DFT results

Compound & System & Method & Remark & ω_harm [1/cm] \\
\hline
α-cristobalite SiO2(101) with 4.9 single silanols per nm² & loss peak (mostly the symmetric C-H stretch of CH3 bonded to Si) in the infrared difference spectrum (after less before, reacting groups only, field normal to the surface, 20 cm-1 line width) of the step O-SiMe3* + InMe3 → O-InMe2* + SiMe4 (earlier: SiMe3(NMe2) binds at O-H and loses NMe2 as HNMe2), 1.6 nm² cell & r²SCAN+rVV10 & such values missed their lab check in r2SCAN+rVV10; the product may have lower forms & 3009 \\